Calculated properties

Task: estimate the r²SCAN ΔSCF on r²SCAN+rVV10 geometries result for a C atom (bonded to 2 H, N and C; one of 6 alike) of intact adsorbed Ta(NtBu)(NEt2)3 on bare (0001) β-Si₃N₄ (adsorbed at a surface density of 0.67 × 10¹⁴ per cm²) (remark: its lab check passed, but had no case like this; the surface is metastable, as it has a lower form).
Answer: BE(C 1s) relative to E_vac of the surface prior to adsorption (single-line experimental calibration) 291.67 eV

Task: estimate the PBEsol ΔSCF on r²SCAN+rVV10 geometries result for a C atom (in C6H17N3Zr; bonded to 3 H and N; one of 5 alike) of the adsorbed product of the step O-Zr(NMe2)3* + H → O-Zr(NMe2)2(NMeCH2)* + H2 (earlier: Zr(NMe2)4 binds at O-H and loses NMe2 as HNMe2) on (101) face of alpha-cristobalite SiO₂ carrying 4.9 hydroxyls per square nanometre as single silanols (adsorbed at a surface density of 0.61 × 10¹⁴ per cm²) (remark: its lab check passed, but had no case like this; the product may have lower forms).
Answer: BE(C 1s) relative to E_vac of the surface prior to adsorption (single-line experimental calibration) 290.76 eV

Q: What does HSE06 ΔSCF on r²SCAN+rVV10 geometries give for a C atom (bonded to H, 2 C and Ru, and to Zr of the surface) of intact adsorbed Ru(EtCp)2 on hydroxylated (1̄11) surface of monoclinic ZrO₂ with 4.5 bridging OH groups per nm² (adsorbed at a surface density of 0.75 × 10¹⁴ per cm²) (remark: its lab check passed, but had no case like this)?
A: The BE(C 1s) relative to E_vac of the surface prior to adsorption (single-line experimental calibration) is 289.28 eV.

Task: estimate the r²SCAN ΔSCF on r²SCAN+rVV10 geometries result for a C atom (in C5HF6O2, which has no bond to the surface; bonded to O and 2 C; one of 2 alike) of reacted hexafluoroacetylacetone (enol) (split into C5HF6O2 (with no bond to the surface) and H (on N)) on GaN(0001) surface with 3/4 of the topmost Ga atoms terminated by NH₂ and the remaining 1/4 by NH₃ (adsorbed at a surface density of 0.95 × 10¹⁴ per cm²) (remark: its lab check passed, but had no case like this; the slab has an unscreened polarization field; the slab's own field lowers the top's lines by roughly 0.2 eV against the substrate's; other products may be lower).
Answer: BE(C 1s) relative to E_vac of the surface prior to adsorption (single-line experimental calibration) 291.09 eV

Q: What does r²SCAN ΔSCF on r²SCAN+rVV10 geometries give for a C atom (bonded to 3 H and C) of intact adsorbed EtI on clean Co(0001) surface (adsorbed at a surface density of 1.19 × 10¹⁴ per cm²) (remark: its lab check passed, but had no case like this; at best metastable, as a reacted form is lower; the hole is probably overscreened in this small cell)?
A: The C 1s binding energy (referenced to the Fermi level, calibrated to one measured line) is 285.06 eV.

Task: estimate the HSE06 ΔSCF on r²SCAN+rVV10 geometries result for a C atom (bonded to 2 H, C and Zn, and to Al of the surface; C-C 1.55 Å, C-Zn 1.98 Å, C-surface Al 2.27 Å) of intact adsorbed ZnEt2 on partially F-terminated AlN(0001) (three F to every four top Al atoms) (adsorbed at a surface density of 1.00 × 10¹⁴ per cm²) (remark: its lab check passed, but had no case like this; the slab has an unscreened polarization field; the slab's own field lowers the top's lines by roughly 0.55 eV against the substrate's; at best metastable, as a reacted form is lower; a bond of the surface opens).
Answer: BE(C 1s) relative to E_vac of the surface prior to adsorption (single-line experimental calibration) 291.05 eV

Task: estimate the PBEsol ΔSCF on r²SCAN+rVV10 geometries result for a C atom (in C9H21O3Ti; bonded to H, O and 2 C; C-O 1.44 Å, C-C 1.51 to 1.52 Å; one of 2 alike) of the adsorbed product of the step Ti(OiPr)4 → Ti(OiPr)3* + OiPr* on clean (101̄0) surface of wurtzite ZnO (adsorbed at a surface density of 0.75 × 10¹⁴ per cm²) (remark: its lab check passed, but had no case like this; the product may have lower forms).
Answer: BE(C 1s) relative to E_vac of the surface prior to adsorption (single-line experimental calibration) 291.37 eV

Task: estimate the HSE06 ΔSCF on r²SCAN+rVV10 geometries result for a C atom (in C2H7NSi; bonded to 3 H and N; one of 2 alike) of the adsorbed product of the step O-H* + O-SiH(NMe2)2* → (O)2SiH(NMe2)* + HNMe2 (earlier: SiH(NMe2)3 binds at O-H and loses NMe2 as HNMe2) on amorphous InGaZnO4 with 6.9 OH per nm² (coverage 0.86 per nm²) (remark: its lab check passed, but had no case like this; one small patch, and a learned potential made the glass; the surface is metastable, as it has a lower form; the product may have lower forms).
Answer: BE(C 1s) relative to E_vac of the surface prior to adsorption (single-line experimental calibration) 290.51 eV

Task: estimate the r²SCAN ΔSCF on r²SCAN+rVV10 geometries result for a C atom (bonded to O and Mo; one of 4 alike) of intact adsorbed Mo(CO)6 on bare hexagonal La₂O₃(0001) surface (adsorbed at a surface density of 0.83 × 10¹⁴ per cm²) (remark: its lab check passed, but had no case like this; a bond of the surface opens; a little less sure, as it converged slowly).
Answer: BE(C 1s) relative to E_vac of the surface prior to adsorption (single-line experimental calibration) 291.11 eV

Q: What does HSE06 ΔSCF on r²SCAN+rVV10 geometries give for a C atom (bonded to 2 O and C, and to O of the surface) of intact adsorbed acetic acid on bare (010) β-Ga₂O₃ (adsorbed at a surface density of 0.73 × 10¹⁴ per cm²) (remark: its lab check passed, but had no case like this; the surface is metastable, as it has a lower form; at best metastable, as a reacted form is lower; a bond of the surface opens)?
A: The BE(C 1s) relative to E_vac of the surface prior to adsorption (single-line experimental calibration) is 294.88 eV.

Task: estimate the PBEsol ΔSCF on r²SCAN+rVV10 geometries result for a C atom (bonded to 3 H and C) of intact adsorbed EtCOOH on clean monoclinic HfO₂(1̄11) slab (adsorbed at a surface density of 0.76 × 10¹⁴ per cm²) (remark: its lab check passed, but had no case like this; at best metastable, as a reacted form is lower; a bond of the surface opens).
Answer: BE(C 1s) relative to E_vac of the surface prior to adsorption (single-line experimental calibration) 289.84 eV

Task: estimate the PBEsol ΔSCF on r²SCAN+rVV10 geometries result for a C atom (bonded to H and 2 C, and to 3 Ru of the surface) of intact adsorbed HfCp2Me2 on clean Ru(0001) surface (adsorbed at a surface density of 0.99 × 10¹⁴ per cm²) (remark: its lab check passed, but had no case like this; partly dissociated, with a bond stretched by over 18%).
Answer: C 1s binding energy (referenced to the Fermi level, calibrated to one measured line) 285.00 eV

Task: estimate the HSE06 ΔSCF on r²SCAN+rVV10 geometries result for a C atom (bonded to H and 2 C, and to Al of the surface) of intact adsorbed MgCp2 on non-crystalline Al₂O₃ carrying 7.2 fluorine atoms per nm² of surface (adsorbed at a surface density of 0.90 × 10¹⁴ per cm²) (remark: its lab check passed, but had no case like this; one small patch, and a learned potential made the glass; the surface is metastable, as it has a lower form; partly dissociated, with a bond stretched by over 18%; a bond of the surface opens).
Answer: BE(C 1s) relative to E_vac of the surface prior to adsorption (single-line experimental calibration) 290.94 eV

Task: estimate the r²SCAN ΔSCF on r²SCAN+rVV10 geometries result for a C atom (bonded to 3 H and N; C-N 1.49 Å; one of 2 alike) of intact adsorbed Hf(NMe2)4 on Si₀.₅Ge₀.₅(100)-2×1 with 1 ML of Cl (one on every dimer atom) (adsorbed at a surface density of 0.82 × 10¹⁴ per cm²) (remark: its lab check passed, but had no case like this; one random arrangement of the alloy; at best metastable, as a reacted form is lower).
Answer: BE(C 1s) relative to E_vac of the surface prior to adsorption (single-line experimental calibration) 291.08 eV

Task: estimate the PBEsol ΔSCF on r²SCAN+rVV10 geometries result for a C atom (in CH3; bonded to 3 H, and to Ir of the surface) of the adsorbed product of the step AlMe2(OiPr) → AlMe(OiPr)* + Me* on bare Ir(111) (coverage 0.98 per nm²) (remark: its lab check passed, but had no case like this; the product may have lower forms).
Answer: C 1s binding energy (referenced to the Fermi level, calibrated to one measured line) 282.82 eV

Task: estimate the PBEsol ΔSCF on r²SCAN+rVV10 geometries result for a C atom (bonded to 3 H and In) of intact adsorbed InMe3 on TaN(100) (cubic, clean, distorted) (adsorbed at a surface density of 0.65 × 10¹⁴ per cm²) (remark: its lab check passed, but had no case like this; the thin slab distorts; the surface is metastable, as it has a lower form; the slab is probably too thin, so it may be 0.4 eV off; at best metastable, as a reacted form is lower).
Answer: C 1s binding energy (referenced to the Fermi level, calibrated to one measured line) 284.37 eV

Q: What does r²SCAN ΔSCF on r²SCAN+rVV10 geometries give for a C atom (in CH3; bonded to 3 H, and to In of the surface) of the adsorbed product of the step AlMe3 → AlMe2* + Me* on bare InAs (110) substrate (adsorbed at a surface density of 0.64 × 10¹⁴ per cm²) (remark: its lab check passed, but had no case like this; the product may have lower forms)?
A: The BE(C 1s) relative to E_vac of the surface prior to adsorption (single-line experimental calibration) is 287.71 eV.

Task: estimate the HSE06 ΔSCF on r²SCAN+rVV10 geometries result for a C atom (bonded to 3 H and C; one of 2 alike) of intact adsorbed iPrOH on pristine (101) facet of anatase TiO₂ (adsorbed at a surface density of 0.86 × 10¹⁴ per cm²).
Answer: BE(C 1s) relative to E_vac of the surface prior to adsorption (single-line experimental calibration) 290.36 eV

Q: What does RPBE ΔSCF on r²SCAN+rVV10 geometries give for a C atom (in C9H15Pt; bonded to 3 H and Pt; 5.8 Å above the adsorbate-free surface's top heavy atom; one of 2 alike) of the adsorbed product of the step Pt(MeCp)Me3 → C9H15Pt* + H* (Pt(MeCp)Me3 dissociates at a C-H bond of the ring's methyl) on clean Pt(111) surface (adsorbed at a surface density of 0.94 × 10¹⁴ per cm²) (remark: its lab check passed, but had no case like this; the program warned about the relaxation's electronic state; the product may have lower forms; a charge-transfer final state, so the main line may lie higher)?
A: The C 1s binding energy (referenced to the Fermi level, calibrated to one measured line) is 283.92 eV.

Q: What does PBEsol ΔSCF on r²SCAN+rVV10 geometries give for a C atom (bonded to 3 H and N; one of 8 alike) of intact adsorbed Ta(NMe2)5 on bare C54-TiSi2(001) (coverage 0.64 per nm²) (remark: its lab check passed, but had no case like this; the thin slab distorts; the surface is metastable, as it has a lower form; at best metastable, as a reacted form is lower; the hole is probably overscreened in this small cell)?
A: The C 1s binding energy (referenced to the Fermi level, calibrated to one measured line) is 285.70 eV.

Q: What does r²SCAN ΔSCF on r²SCAN+rVV10 geometries give for a C atom (in a molecule with no bond to the surface; bonded to 3 H and N; one of 2 alike) of intact adsorbed 1,3-dimethylimidazol-2-ylidene on (OH + H)/Si(100)-(2×1) (one pair per dimer, all OH on one side of the row) (adsorbed at a surface density of 0.85 × 10¹⁴ per cm²) (remark: the surface is metastable, as it has a lower form; at best metastable, as a reacted form is lower)?
A: The BE(C 1s) relative to E_vac of the surface prior to adsorption (single-line experimental calibration) is 291.48 eV.

Q: What does PBEsol ΔSCF on r²SCAN+rVV10 geometries give for a C atom (bonded to 2 H, N and C; one of 2 alike) of intact adsorbed HNEt2 on clean Mo(110) surface (adsorbed at a surface density of 0.89 × 10¹⁴ per cm²) (remark: its lab check passed, but had no case like this)?
A: The C 1s binding energy (referenced to the Fermi level, calibrated to one measured line) is 285.94 eV.

Q: What does PBEsol ΔSCF on r²SCAN+rVV10 geometries give for a C atom (in C6MoO5; bonded to O and Mo; one of 5 alike) of reacted Mo(CO)6 (split into C6MoO5 (on Al) and O (on Al)) on clean Al(111) surface (adsorbed at a surface density of 0.91 × 10¹⁴ per cm²) (remark: its lab check passed, but had no case like this; other products may be lower)?
A: The C 1s binding energy (referenced to the Fermi level, calibrated to one measured line) is 286.16 eV.

Q: What does r²SCAN ΔSCF on r²SCAN+rVV10 geometries give for a C atom (bonded to H and 2 C, and to W of the surface; one of 2 alike) of intact adsorbed benzotriazole on clean W(110) surface (adsorbed at a surface density of 0.88 × 10¹⁴ per cm²) (remark: its lab check passed, but had no case like this)?
A: The C 1s binding energy (referenced to the Fermi level, calibrated to one measured line) is 284.03 eV.